Computed values

According to r²SCAN+rVV10//rev-vdW-DF2, the surface step Al(CH₃)Cl* → AlCl* + CH₃* on aluminum/copper-terminated θ-CuAl₂(101) (remark: the same calculation in rev-vdW-DF2 missed its lab check) has an activation energy from the adsorbed reactant of 0.59 eV.